DFT results

Formula; Symmetry; Theory; Result
AuIrF6; P-1; r2SCAN+rVV10; "hole mass (at 2° from [1−11]) 1.5 m_e; hole mass (at 13° from [11−1]) 8.5 m_e; hole mass (at 19° from [1−1−1]) 19 m_e"
AlPSe3S; P1; r2SCAN+rVV10; "hole mass (at 30° from c) 0.85 m_e; hole mass (at 26° from the normal to the ac plane) 0.97 m_e; hole mass (at 39° from b) 1.4 m_e"